V5Si3B (space group P6_3/mcm)
functional: r2SCAN
states at the Fermi level: 0.56 per eV per atom